DFT results

CHC* → CH* + C* on I-precovered Ru(0001) (5.9 I/nm²), 1.02 nm² cell
functional: harmonic transition-state theory on rev-vdW-DF2
remark: this method missed its lab check on clean surfaces' barriers
log10 of the forward rate constant in s⁻¹ at 200 °C: 1.1
log10 of the forward rate constant in s⁻¹ at 300 °C: 3.2
log10 of the forward rate constant in s⁻¹ at 400 °C: 4.6
log10(k_rev/s⁻¹) at 300 °C, per site at unit coverages: 0.7